PET-OMAD-S (machine-learned potential) predicts that BiScH6 in Fm-3m has a Hill-averaged shear modulus GH of 15.64 GPa, an isotropic Young's modulus in the Voigt–Reuss–Hill (VRH) scheme of 41.16 GPa, an elastic modulus C11 of 108.5 GPa, an elastic modulus C12 of 1.50 GPa and an elastic modulus C44 of 4.54 GPa.